Computed values

Within r2SCAN+rVV10//rev-vdW-DF2, the reaction H2* → 2 H* on Ni/Si-terminated NiSi(111) precovered with 10.4 Si per nm² (supercell area of 1.16 nm²) (remark: the same calculation in rev-vdW-DF2 missed its lab check on clean surfaces' barriers) is found to have an activation barrier from the adsorbed reactant of 0.25 eV, a reverse activation barrier from the separately adsorbed products of 1.94 eV, an energy of the transition state relative to the gas-phase reactant of 0.18 eV and an energy of the transition state less that on the clean surface, both relative to the gas of 0.15 eV.

Within RPBE//rev-vdW-DF2, the reaction CH3N(CH)CHCN(CH3)CH3* → CH3N(CH)CHCN(CH2)CH3* + H* on Co(0001) is found to have an activation barrier from the adsorbed reactant of 0.99 eV.

CNH* → NH* + C* on Al-terminated θ-CuAl2(001) was studied in rev-vdW-DF2 (remark: this method missed its lab check), where its activation barrier from the adsorbed reactant equals 0.99 eV.

Within RPBE//rev-vdW-DF2, the elementary step SiClI* + * → SiI* + Cl* on CoSi2(111) with Si termination is found to have an activation barrier from the adsorbed reactant of 0.69 eV.

the reaction SiF2* → SiF* + F* on Si-terminated MnP-type RhSi(011) (axes b < a < c) was studied in optB88-vdW//rev-vdW-DF2 (remark: the same calculation in rev-vdW-DF2 missed its lab check), where its activation barrier from the adsorbed reactant equals 0.49 eV and its energy of the transition state relative to the gas-phase reactant equals -1.94 eV.

the reaction cyclo[CH2CH2CH2CH2CH]* → cyclo[CH2CH2CH2CHCH]* + H* on Si-terminated hexagonal MoSi2(10-11) was studied in r2SCAN+rVV10//rev-vdW-DF2 (remark: the same calculation in rev-vdW-DF2 missed its lab check), where its activation barrier from the adsorbed reactant equals 1.40 eV.

the elementary step cyclo[CCCHCHCHCH]* → cyclo[CCCCHCHCH]* + H* over Si-terminated WSi2(112) (tetragonal phase) was studied in rev-vdW-DF2 (remark: this method missed its lab check; a much lower path may exist), where its activation barrier from the adsorbed reactant equals 1.38 eV.

Within RPBE//rev-vdW-DF2, the reaction cyclo[CH(O)CH2CH2CHCHCH2CH2CH]* → cod* + O* on Rh(211) (cod: 1,5-cyclooctadiene) is found to have an activation barrier from the adsorbed reactant of 0.77 eV.

the ligand dissociation step Al[MeC(NiPr)2](C2H5)* → Al(C2H5)* + MeC(NiPr)2* on the Al/Ni-terminated (110) facet of NiAl (iPr-amd: N,N'-diisopropylacetamidinate) was studied in optB88-vdW//rev-vdW-DF2 (remark: the same calculation in rev-vdW-DF2 missed its lab check), where its activation barrier from the adsorbed reactant equals 1.12 eV.

Within rev-vdW-DF2, ring opening of adsorbed cyclo[CCCH2CHCHCHCHCH] to CH2CHCHCHCHCHCC* on Cu(111) (remark: this method missed its lab check) is found to have an activation barrier from the adsorbed reactant of 0.82 eV.

the elementary step Al(CH3)3Br* + * → Al(CH3)3* + Br* on Al3Ti(110) with Al termination was studied in r2SCAN+rVV10//rev-vdW-DF2 (remark: the same calculation in rev-vdW-DF2 missed its lab check; only an estimate, as no saddle converged), where its activation barrier from the adsorbed reactant equals 0.25 eV.

Within r2SCAN+rVV10//rev-vdW-DF2, PO* → O* + P* on Al/Co-terminated CoAl(110) (remark: the same calculation in rev-vdW-DF2 missed its lab check; the slab's lower magnetic state isn't used) is found to have an activation barrier from the adsorbed reactant of 0.26 eV.

Within rev-vdW-DF2, C2H6* → 2 CH3* on Ru(0001) (remark: this method missed its lab check) is found to have an activation barrier from the adsorbed reactant of 2.03 eV and an energy of the transition state relative to the gas-phase reactant of 1.76 eV.

the decomposition of surface-bound CH3C(CH3)OH to surface-bound CH3C(CH3)O and hydrogen adatom on Ir(111) was studied in RPBE//rev-vdW-DF2, where its activation barrier from the adsorbed reactant equals 0.77 eV.

Within RPBE//rev-vdW-DF2, the reaction Ti(N(CH3)2)2(NH3)Cl* → Ti(N(CH3)2)2(HCl)(NH2)* on N/Ti-terminated TiN(100) (remark: the top lies below the separated reactants or products) is found to have an activation barrier from the adsorbed reactant of 1.60 eV.

*SiH2N(CH3)2 → *N(CH3)2 + *SiH2 on the Si-terminated (111) facet of C54-TiSi2 was studied in optB88-vdW//rev-vdW-DF2 (remark: the same calculation in rev-vdW-DF2 missed its lab check), where its activation barrier from the adsorbed reactant equals 0.69 eV.

Within r2SCAN+rVV10//rev-vdW-DF2, the reaction step Ta(CH3O)3(NH)(ad) → Ta(CH3OH)(CH3O)2N(ad) over ε-TaN(10-11) with nitrogen termination (remark: the same calculation in rev-vdW-DF2 missed its lab check) is found to have an activation barrier from the adsorbed reactant of 1.29 eV.

the elementary step AlH3F* + * → AlH2F* + H* on Al3Ta(110) with Al termination was studied in optB88-vdW//rev-vdW-DF2 (remark: the same calculation in rev-vdW-DF2 missed its lab check; only an estimate, as no saddle converged; the top lies below the separated reactants or products), where its activation barrier from the adsorbed reactant equals -0.07 eV.

Within r2SCAN+rVV10//rev-vdW-DF2, the reaction cyclo[CH(SiCl2)CHCHCHCH]* → cyclo[CH(SiCl)CHCHCHCH]* + Cl* on Si-terminated NiSi2(111) (remark: the same calculation in rev-vdW-DF2 missed its lab check) is found to have an activation barrier from the adsorbed reactant of 0.98 eV.

the HfSi(210) surface reaction CH2N* → CH2* + N* (Si-terminated slab, cell edges b < c < a) was studied in optB88-vdW//rev-vdW-DF2 (remark: the same calculation in rev-vdW-DF2 missed its lab check), where its activation barrier from the adsorbed reactant equals 1.65 eV.

Within optB88-vdW//rev-vdW-DF2, the elementary step RuCl3* + * → RuCl2* + Cl* on RuAl(100) with Al termination (remark: the same calculation in rev-vdW-DF2 missed its lab check; a bond is so stretched that an adsorbate may be little more than its pieces) is found to have an activation barrier from the adsorbed reactant of 0.01 eV.

the surface reaction SiH3SiH2_ads → SiH3_ads + SiH2_ads over Mo(110) was studied in RPBE//rev-vdW-DF2 (remark: the saddle is mainly another motion than the bond's breaking; further bonds break past the saddle), where its activation barrier from the adsorbed reactant equals 0.44 eV.

the reaction Ru(CH3NC(CH3)NCH2)* → Ru* + CH3NC(CH3)NCH2* on Ru/Si-terminated CsCl-type RuSi(110) was studied in RPBE//rev-vdW-DF2 (remark: the saddle is mainly another motion than the bond's breaking), where its activation barrier from the adsorbed reactant equals 1.32 eV.

the reaction Al(N(CH3)2)3F* → Al(N(CH3)2)2F* + N(CH3)2* on Al-terminated γ-TiAl(110) was studied in RPBE//rev-vdW-DF2, where its activation barrier from the adsorbed reactant equals 0.50 eV.